Calculated properties

Q: What does r²SCAN+U give for manganese gallium oxide (space group Fd-3m) (at 600 K)?
A: The cubic forces at classical thermal displacements percent of harmonic is 21, the four phonon percent of heat carrying phonons scattering is 7 and the tunnelling percent of conductivity is 10.

Task: estimate the r2SCAN result for GdScS3 (space group Pnma) (at 600 K).
Answer: cubic forces at classical thermal displacements percent of harmonic 24, four phonon percent of heat carrying phonons scattering 23 and tunnelling percent of conductivity 31

Task: estimate the r²SCAN+rVV10 result for K2CuAs (space group Cmcm) (at 300 K).
Answer: cubic forces at classical thermal displacements percent of harmonic 26, four phonon percent of heat carrying phonons scattering 17 and tunnelling percent of conductivity 11

Task: estimate the r2SCAN result for Ag2BeGeS4 (space group I-4) (at 300 K).
Answer: cubic forces at classical thermal displacements percent of harmonic 20, four phonon percent of heat carrying phonons scattering 32 and tunnelling percent of conductivity 12

Q: What does r2SCAN give for monoclinic Nb6C5 (at 300 K)?
A: The cubic forces at classical thermal displacements percent of harmonic is 11 and the four phonon percent of heat carrying phonons scattering is 13.

Task: estimate the r2SCAN result for CaFe2PN (space group Cmcm) (at 300 K).
Answer: cubic forces at classical thermal displacements percent of harmonic 16, four phonon percent of heat carrying phonons scattering 3 and tunnelling percent of conductivity 1

Task: estimate the r2SCAN result for LiSrSbS3 (space group P2_1/c) (at 300 K).
Answer: cubic forces at classical thermal displacements percent of harmonic 22, four phonon percent of heat carrying phonons scattering 6 and tunnelling percent of conductivity 14

Q: What does r2SCAN give for NaLi2Ba3H9 (space group P-3m1) (at 300 K)?
A: The cubic forces at classical thermal displacements percent of harmonic is 18, the four phonon percent of heat carrying phonons scattering is 9 and the tunnelling percent of conductivity is 8.

Q: What does r2SCAN give for CaMg3Si4O12 (space group C2) (at 300 K)?
A: The cubic forces at classical thermal displacements percent of harmonic is 13, the four phonon percent of heat carrying phonons scattering is 6 and the tunnelling percent of conductivity is 10.

Task: estimate the r2SCAN result for Ga8As7P (space group F-43m) (at 300 K).
Answer: cubic forces at classical thermal displacements percent of harmonic 16 and four phonon percent of heat carrying phonons scattering 9

Task: estimate the r²SCAN+U result for Sr4CoNbO8 (space group Cmmm) (at 600 K).
Answer: cubic forces at classical thermal displacements percent of harmonic 20, four phonon percent of heat carrying phonons scattering 15 and tunnelling percent of conductivity 16

Q: What does r²SCAN+U give for CoPdTeO6 (space group P-31c) (at 300 K)?
A: The cubic forces at classical thermal displacements percent of harmonic is 12, the four phonon percent of heat carrying phonons scattering is 5 and the tunnelling percent of conductivity is 2.

Task: estimate the r²SCAN+U result for CoInTeO6 (space group P312) (at 300 K).
Answer: cubic forces at classical thermal displacements percent of harmonic 12, four phonon percent of heat carrying phonons scattering 3 and tunnelling percent of conductivity 1

Task: estimate the r2SCAN result for calcium hexafluoroplatinate(IV) (space group R-3) (at 300 K).
Answer: cubic forces at classical thermal displacements percent of harmonic 17, four phonon percent of heat carrying phonons scattering 41 and tunnelling percent of conductivity 23

Task: estimate the r²SCAN+rVV10 result for antifluorite dirubidium selenide (space group Fm-3m) (at 300 K).
Answer: cubic forces at classical thermal displacements percent of harmonic 30, four phonon percent of heat carrying phonons scattering 16 and tunnelling percent of conductivity 3

Task: estimate the r²SCAN+rVV10 result for tetraindium triselenide (space group Pnnm) (at 300 K).
Answer: cubic forces at classical thermal displacements percent of harmonic 23, four phonon percent of heat carrying phonons scattering 16 and tunnelling percent of conductivity 16